At the r²SCAN level, tetragonal Lu2VAsS8 (#119) shows an electron effective mass of 0.81 m0.
According to PBE+D3(BJ), a neutral Se-on-Ga antisite (next to 1 Ga and 3 Se) in Ga2SeS (P63mc) (under -1.5% of biaxial strain in the (0001) plane, 32-atom cell) (remark: doubtful) has a cell spin magnetic moment of 0.105 μ_B and a largest on-site spin moment of 0.016 μ_B.